RPBE//r2SCAN+rVV10 run on bare Ru(0001) slab, butylamine adsorbed, lateral cell area: 1.01 nm² (remark: not checked against measurements) finished: molecular adsorption energy (negative if bound) = -0.26 eV
ωB97M-V//r2SCAN+rVV10 run on amorphous SiO2 surface with an OH density of 4.1 nm⁻², tricarbonyl(cycloheptatriene)molybdenum adsorbed on a full inhibitor layer of acetic acid (bound by AcOH + OH* → C2H3O2* + H2O; 3.4 per nm²), lateral cell area: 1.45 nm² (remark: not checked against measurements; one patch of a glass that a learned potential made; the slab has a lower form) finished: molecular adsorption energy (negative if bound) = -0.81 eV